Crystal  Space group  Case  Method  Remark  Result
hydroxylated (001) surface of monoclinic HfO<sub>2</sub> with 7.6 bridging OH groups per nm²  -  band of the bend of OH bonded to two Hf (the 2nd highest in wavenumber of 5 such; 4 modes per cell) at the reacting site before the step O-H* + HfCl4 → O-HfCl3* + HCl, computational cell 1.1 nm² in area  DFT-PBEsol  such values missed their lab check in r2SCAN+rVV10  harmonic wavenumber (intensity-weighted mean) 661 cm-1
BN  F-43m  Er on B's site, with the pure elements as reservoirs  hybrid DFT (HSE06)  not converged with the cell's size; the guest's 4f shell is frozen; not checked against measurements  formation energy with Fermi level in mid gap 9.58 eV; most stable charge with Fermi level in mid gap 0.00 e; formation energy with Fermi level at valence band top (charge 0) 9.58 eV
an O vacancy in amorphous Sn-Zn oxide (Sn:Zn = 2:1)  -  Fermi level at the conduction band minimum, against ½O2  HISS  a learned potential made the glass; not checked against measurements; some of its traps are shallow in r2SCAN, and may ionise in a larger cell  standard deviation over sites of the formation energy (charge 0) 0.54 eV
Si<sub>0.5</sub>Ge<sub>0.5</sub>(100) with each dimer bearing OH at its Si end and H at its Ge end, on alternating sides from dimer to dimer along the row  -  band of the Ge-H stretch of GeH bonded to Ge and two Si (one mode per cell) at the reacting site after the step O-H* + Hf(NMe2)4 → O-Hf(NMe2)3* + HNMe2, computational cell 1.2 nm² in area  r²SCAN+rVV10  not checked against measurements; one random arrangement of the alloy; the product may have lower forms  infrared intensity (per cell, field normal to the surface) 33 km/mol
amorphous indium gallium zinc oxide with an atomic ratio of In:Ga:Zn = 1:3:6  -  Zn atom (bonded to 4 O; 3.33 Å from the defect) at an O vacancy holding two H (charge 0; as two H on metals; the missing O was bonded to 1 Ga and 3 Zn; nearest metals Ga at 1.6 Å, Zn at 2.1 Å, Zn at 2.2 Å, Zn at 2.7 Å and Zn at 3.4 Å)  DFT (r2SCAN)  such values missed their lab check; a learned potential made the glass  quadrupole coupling C_Q of ⁶⁷Zn -18.7 MHz; field-gradient asymmetry η 0.65
bare (111)-oriented rhodium surface  -  ordered monolayer of the thiol C7H8S (R-SH → RS* + ½ H2, R = benzyl), areal density 4.02 nm⁻², 2-molecule supercell  r²SCAN+rVV10 on rev-vdW-DF2 geometries  this kind of calculation missed its lab check; such changes were mostly too negative  change in work function on coating -1.52 eV
the transition state of the gas-phase ligand exchange TaI5 + SiH(CH3)3 → TaHI4 + SiI(CH3)3  -  singlet path  ωB97X-D3(BJ)  -  magnitude of the imaginary frequency 143 cm-1; Ta-Si distance (additional bond between the two reactants) 3.47 Å; Ta-Si Mayer bond order (additional bond between the two reactants) 0.14; total Hirshfeld charge on the first reactant's atoms -0.06 e
NH<sub>2</sub>/NH-terminated β-Si<sub>3</sub>N<sub>4</sub>(10-10) (4.5 and 4.5 nm⁻², respectively)  -  reaction N-H* + WF6 → N-WF5* + HF (first ligand exchange), simulation box cross-sectional area: 1.32 nm2  r²SCAN+rVV10  this method missed its lab check on barriers; other bonds change too  activation barrier (from the adsorbed state) 0.97 eV; transition-state energy (relative to the separated reactants) -0.32 eV; reverse barrier (from the adsorbed products) 1.06 eV; overall barrier (largest rise from any state to a later one, desorption included) 0.97 eV
ferroelectric LiTaO<sub>3</sub>  -  Pd substitutional on Ta (Pd<sub>Ta</sub>)  DFT (r2SCAN)  -  Bader charge of the Pd atom (defect charge +2) 1.70 e; Bader charge of the Pd atom (defect charge +1) 1.71 e; Bader charge of the Pd atom (defect charge -1) 1.58 e; Bader charge of the Pd atom (defect charge -2) 1.36 e; Bader charge of the Pd atom (defect charge -3) 1.12 e; Bader charge of the Pd atom (defect charge -4) 0.77 e
bare Ru(0001)  -  band of the C-O stretch of CO bonded to W (the higher in wavenumber of 2 such; one mode per cell) at the reacting site after the step W(CO)5* → W(CO)4* + CO* (earlier: W(CO)6 dissociates at its bond to CO), 1.0 nm² cell  rev-vdW-DF2  not checked against measurements; the product may have lower forms  infrared intensity (per cell, field normal to the surface) 620 km/mol
amorphous Ga-Zn-O with Ga:Zn = 1:1  -  O atom (bonded to 1 Ga and 2 Zn; 3.27 Å from the defect) at interstitial H (charge -1; as a hydroxyl; nearest metals Ga at 2.4 Å, Zn at 2.5 Å, Zn at 2.5 Å, Ga at 2.8 Å and Ga at 3.0 Å)  LAK on r²SCAN geometries  such values missed their lab check; a learned potential made the glass; metals trap two of the electrons; the sign means little, as η is near 1  quadrupole coupling C_Q of ¹⁷O -3.92 MHz
Si  -  B–Al complex (B<sub>Si</sub>–Al<sub>Si</sub>), spin-polarized, total moment 1 μB at charge state -1 and 0 μB at charge state -2  DD-r²SCAN + one-dimensional multiphonon theory with HSE06 coupling  the pair isn't bound at some charges; from an extrapolated curve; other routes probably dominate; such values missed their lab check badly, and real capture can be far faster  direct multiphonon capture cross-section at 300 K (hole capture at charge -2) 1.6e-15 cm²
HfZrO4  Pc  Sr on Hf's site next to a vacancy of O, polar orthorhombic phase, Hf and Zr in alternate (001) planes, charge +1, spin 1/2, on the O site with 2 Hf and 1 Zr at a mean 2.11 Å, about C1 symmetry, nucleus: O with 1 Hf at 2.11 Å, 2 Zr at 2.17 to 2.18 Å and 1 Sr at 2.72 Å, 2.67 Å from the atom with the most spin  r²SCAN on HSE06 geometries  this charge is never the stable one; the sign means little, as η is near 1  quadrupole coupling eQVzz/h of ¹⁷O -1.68 MHz
TaN(100) (cubic, clean, distorted)  -  surface Ta atom (bonded to 5 N and H, and to C of the adsorbate; 0.6 Å below the adsorbate-free surface's top heavy atom) beside intact adsorbed GaEt3, at a coverage of 0.65/nm²  r²SCAN+rVV10  the thin slab distorts; the surface is metastable, as it has a lower form  shortest bond length Ta-N 2.19 Å; longest bond length Ta-N 2.40 Å; bond length Ta-H 2.26 Å; bond length Ta-C (to the adsorbate) 2.70 Å
gaseous AlCl(SH)  -  name: chloro(sulfanyl)aluminium  G0W0@ωB97X-D3(BJ)//ωB97X-D3(BJ)  not checked against measurements  binding energy of occupied level 7 (counted from the highest, with levels of like energy grouped) 14.1 eV; binding energy of occupied level 8 (counted from the highest, with levels of like energy grouped) 14.9 eV; binding energy of occupied level 9 (counted from the highest, with levels of like energy grouped) 15.1 eV; binding energy of occupied level 10 (counted from the highest, with levels of like energy grouped) 22.6 eV; binding energy of occupied level 11 (counted from the highest, with levels of like energy grouped) 25.0 eV
(100)-oriented HfF<sub>4</sub> surface  -  ligand transfer F* + WCl6 → Cl* + WFCl5, which hands Cl to a top Hf atom (originally bonded to 6 F), periodic surface cell, 1.52 nm² in area  rev-vdW-DF2//r²SCAN+rVV10  r2SCAN+rVV10 missed its lab check on barriers  activation barrier (from the adsorbed state) 0.81 eV; transition-state energy (relative to the separated reactants) 0.17 eV; reverse barrier (from the adsorbed products) 0.74 eV